{"compound": "CoZn intermetallic", "space_group": "P6/mmm, No. 191", "system": "ferromagnetically ordered", "method": "PBEsol", "net magnetic moment [μB/atom]": 0.65}
{"compound": "VTi2S2Se4", "space_group": "C2/m, No. 12", "system": "constrained to the VSn2S2Se4 lattice", "method": "PBEsol", "net magnetic moment [μB/atom]": 0.15}
{"compound": "Fe2Pt3PdNi2 intermetallic", "space_group": "Pmm2, No. 25", "system": "-2.4% [001] uniaxial strain, lateral dimensions fixed", "method": "LDA", "net magnetic moment [μB/atom]": 1.11}
{"compound": "Re2S3Se", "space_group": "P3m1, No. 156", "system": "constrained to the W2S3Se lattice", "method": "revTPSS", "net magnetic moment [μB/atom]": 0.06}
{"compound": "erbium aluminum nitride Er3AlN", "space_group": "Pm-3m, No. 221", "method": "MS2", "net magnetic moment [μB/atom]": 1.71}
{"compound": "MgCuO2", "space_group": "P3m1", "system": "P3m1 order with 25% unlike pairs", "method": "LDA", "net magnetic moment [μB/atom]": 0.00}
{"compound": "K2Fe3SnF12", "space_group": "C2/m", "method": "PBE+U", "net magnetic moment [μB/atom]": 0.22}
{"compound": "copper iron fluoride CuFeF4", "space_group": "Cmmm, No. 65", "method": "rSCAN", "net magnetic moment [μB/atom]": 0.83}
{"compound": "cementite (Fe3C)", "space_group": "Pnma, No. 62", "system": "uniaxial strain ∥ [001]: +2%", "method": "LDA", "net magnetic moment [μB/atom]": 1.48, "expt.": "unstrained Fe3C (cementite, Pnma): saturation moment per atom = 1.2 μB (291 K, average per Fe atom at 18 C)"}
{"compound": "WTiV2O8", "space_group": "P2/m", "system": "at 2 GPa", "method": "PBEsol", "net magnetic moment [μB/atom]": 0.28}
{"compound": "iron niobium oxide FeNbO4", "space_group": "I-4m2, No. 119", "method": "PBEsol", "remark": "not the ground state", "net magnetic moment [μB/atom]": 0.81}
{"compound": "VSeTe", "space_group": "P-6m2", "system": "P-6m2 order with 5% unlike pairs", "method": "LDA", "net magnetic moment [μB/atom]": 0.27}
{"compound": "alpha-BiFeO3", "system": "5 GPa", "method": "mBJ", "net magnetic moment [μB/atom]": 0.00, "expt.": "BiFeO3 (perovskite): saturation moment per atom = 0.01 μB (in a saturating field, 5 K, weak ferromagnetism of canted antiferromagnet, epitaxial film, SQUID magnetometry)"}
{"compound": "barium niobium chromium oxide Ba3Nb2CrO9", "space_group": "P-3m1, No. 164", "method": "r2SCAN", "net magnetic moment [μB/atom]": 0.13}
{"compound": "potassium magnesium manganese fluoride K2MgMnF6", "space_group": "P4/mmm, No. 123", "method": "r2SCAN", "net magnetic moment [μB/atom]": 0.00}
{"compound": "ErCuSn intermetallic", "space_group": "F-43m, No. 216", "method": "r2SCAN", "net magnetic moment [μB/atom]": 0.98}